Simulation summary

optB88-vdW//rev-vdW-DF2 predicts that the reaction H2* + Cl* → HCl* + H* on Si-terminated ZrSi2(021) (axes c < a < b) (remark: not checked against measurements) has a Δ_rE for separately adsorbed species of 1.02 eV.
LDA gives a 5-layer stack of WSe2 in AbA BcB CbC BaB AbA stacking (atomic planes listed from the bottom, A/B/C for anions and a/b/c for cations) (remark: not checked against measurements) a valence-band maximum (VBM) vs. vacuum above the slab of -5.105 eV and an E_C − E_vac,top of -4.161 eV.
LAK on r2SCAN geometries gives an O atom (of a hydroxyl; neighbours Ga at 2.08 Å (which has 5 O), Ga at 2.10 Å (5 O), Ga at 2.14 Å (5 O); H at 0.970 Å; 0.97 Å from the defect) at interstitial H (charge +1; as a hydroxyl; nearest metals Ga at 2.5 Å, Ga at 2.5 Å, Zn at 2.5 Å, Zn at 2.5 Å and Ga at 2.6 Å) in amorphous oxide of Ga and Zn in the atomic ratio 5:1 (remark: such values missed their lab check; a learned potential made the glass; includes a lasting rearrangement of the glass) a NQCC C_Q for ¹⁷O of -5.89 MHz and an electric-field-gradient (EFG) asymmetry η of 0.04.
r2SCAN+rVV10 predicts that the reaction O-H* + Hf(NO3)4 → O-Hf(NO3)3* + HNO3 on methylated amorphous SiO₂ as a model for SiOCH, with 2.8 Si–CH₃ nm⁻² and 1.4 OH nm⁻² (cell footprint 1.45 nm²) (remark: one patch of a glass that a learned potential made; the saddle covers only an earlier part of the step; the slab may have a lower form) has a zero-point correction to the TS energy referenced to the separated reactants of 0.04 eV.